DFT results

crystal & symmetry & system & functional & result \\
\hline
KInS2 & P63/mmc & - & DFT-r2SCAN & formation enthalpy -1.1 eV atom⁻¹ \\
Ho2HgO4 & C2/m & (111) surface & DFT-r2SCAN & E_surf 0.8 J m-2 \\
Ba3Dy2O6 & I4/mmm & - & DFT-r2SCAN & formation enthalpy -3.3 eV atom⁻¹ \\
Mg2HgZnS4 & I-42m & - & DFT-HSE06 & calculated band-gap energy 2.8 eV \\